Simulation summary

formula  symmetry  functional  distance to the next valence band [eV]
NdPr2Te6Tl3  C2/m  r2SCAN+rVV10  0.89
C11H11F3O4  C2  r2SCAN+rVV10  0.01
Ba2Li4P4Sr  Immm  DFT-r2SCAN  0.06
Br7Cs3Mg2  I4/mmm  r2SCAN+rVV10  0.00
C10H11NOS  P-1  r2SCAN+rVV10  0.12
C10H12INO6S  P1  r2SCAN+rVV10  0.01
Li4As2O7  P-1  DFT-r2SCAN  0.00
Br2CsGeI  P4/mmm  r2SCAN+rVV10  1.79
C6H12N2O5S  P-1  r2SCAN+rVV10  0.00
Cs4CaPb3F12  Im-3m  DFT-r2SCAN  1.47
C16H13Cl2P  P-1  r2SCAN+rVV10  0.43
BiK3O4  P-1  DFT-r2SCAN  0.02
Ag3F7Te  Cmc21  DFT-r2SCAN  0.00
Br6KLiPt  P312  r2SCAN+rVV10  0.06
C18H12BrN5O  P-1  r2SCAN+rVV10  0.03
C2H5K2NO5S2  P21/c  r2SCAN+rVV10  0.00
Ba5Nb2O10  Cmc21  DFT-r2SCAN  0.00
FrRbVS3  C2/m  r2SCAN+rVV10  1.23
CsP2Pa  R-3m  r2SCAN+rVV10  0.18
Br3CdClTl2  Immm  r2SCAN+rVV10  0.30
N2O3Ti3  Cmc21  DFT-r2SCAN  0.23
tetragonal double perovskite CaO6Sr2W  -  DFT-r2SCAN  0.00
Cs2Li2P2Se6  C2/m  r2SCAN+rVV10  0.22
Rb2HfBr2F4  I4/mmm  r2SCAN+rVV10  0.00